Simulation summary

| Formula | Case | Functional | Remark | ΔRA relative to the clean boundary [fΩ m²] | Resistance-area product [fΩ m²] | Average electron reflection coefficient, incident from the (3 4̄ 0) grain [%] | Average electron reflection coefficient, incident from the (2 1̄1 10) grain [%] | Landauer conductance divided by cross-sectional area [×10¹⁵ S/m²] |
|---|---|---|---|---|---|---|---|---|
| interstitial C solute at the asymmetric Σ75 CSL boundary (3 4̄ 0)/(2 1̄1 10) (misorientation angle 52.2°) in CsCl-structure NiAl | site 98 of 108, sorted from most to least stable with an ML potential, 0.81 solute atoms nm⁻² | r2SCAN + Landauer transport | this method missed its lab check on pure metals' clean boundaries; may depend on the cell's size; may not be converged | 0.127 | 0.849 | 46.4 | 46.9 | 0.5496 |